## formation of the Br⁺ fragment ion from gaseous YBr2(NH2)⁺ by neutral loss of YBr(NH2)
ωB97M-V//ωB97X-D3(BJ) results
remark: not checked against measurements
reaction energy for dissociation at 0 K: 7.36 eV

## formation of the O⁺ fragment ion from gaseous MoOBr3⁺ by neutral loss of MoBr3
ωB97M-V//ωB97X-D3(BJ) results
remark: not checked against measurements
reaction energy for dissociation at 0 K: 11.06 eV

## gas-phase dissociation InCl2(OEt)⁺ → InCl2 + OEt⁺ (rearranged)
ωB97M-V//ωB97X-D3(BJ) results
remark: not checked against measurements; the ion is at best metastable
reaction energy for dissociation at 0 K: -0.19 eV

## the gas-phase dissociation MoCl5(OH)⁺ (rearranged) → MoCl5 + OH⁺
ωB97M-V//ωB97X-D3(BJ) results
remark: not checked against measurements
reaction energy for dissociation at 0 K: 5.94 eV

## the gas-phase dissociation IrF⁺ → Ir⁺ + F
ωB97M-V//ωB97X-D3(BJ) results
remark: not checked against measurements; unsure, as CCSD(T) disagrees; includes a large, rough spin-orbit shift; a ground state's spin is unsure
reaction energy for dissociation at 0 K: 3.70 eV

## gas-phase dissociation 2-C4F6⁻ → CF3CC⁻ + CF3, parent molecule: hexafluoro-2-butyne
ωB97M-V//ωB97X-D3(BJ) results
remark: not checked against measurements
reaction energy for dissociation at 0 K: 2.23 eV

## gas-phase dissociation i-C3F7OCH3⁺ → CH3OCFCF3⁺ + CF3, parent molecule: heptafluoroisopropyl methyl ether
ωB97M-V//ωB97X-D3(BJ) results
remark: not checked against measurements
reaction energy for dissociation at 0 K: 0.37 eV

## the gas-phase dissociation AuMe(N2)⁺ → AuMe + N2⁺
ωB97M-V//ωB97X-D3(BJ) results
remark: not checked against measurements; unsure, as CCSD(T) disagrees
reaction energy for dissociation at 0 K: 7.54 eV

## ZnH⁺ + NiPr2 dissociation channel of isolated ZnH(NiPr2)⁺
ωB97M-V//ωB97X-D3(BJ) results
remark: not checked against measurements
reaction energy for dissociation at 0 K: 3.70 eV

## the gas-phase dissociation Rh(OH)2⁺ → Rh(OH) + OH⁺
ωB97M-V//ωB97X-D3(BJ) results
remark: not checked against measurements; a ground state's spin is unsure
reaction energy for dissociation at 0 K: 7.04 eV

## anion dissociation (SiFCl2I⁻ → SiCl2I + F⁻, gas phase)
ωB97M-V//ωB97X-D3(BJ) results
remark: not checked against measurements
reaction energy for dissociation at 0 K: 4.23 eV

## formation of the I⁺ fragment ion from gaseous TaCl3I⁺ by neutral loss of TaCl3
ωB97M-V//ωB97X-D3(BJ) results
remark: not checked against measurements; includes a large, rough spin-orbit shift; a ground state's spin is unsure; spin-contaminated
reaction energy for dissociation at 0 K: 5.91 eV